Simulation summary

clean (110) surface of In0.5Ga0.5As, recoil ejection of In from the surface, In knocked outward at 0° to the surface normal, starting 0.71 Å below the highest atom, 3 In-As bonds to the substrate, 1.46 nm² supercell at 0 K
functional: r²SCAN molecular dynamics
remark: not checked against measurements
est. post-escape outward K.E. of In (recoil energy 6.059 eV): 0.18 eV
est. post-escape outward K.E. of In (recoil energy 6.392 eV): 0.45 eV
est. post-escape outward K.E. of In (recoil energy 7.755 eV): 1.81 eV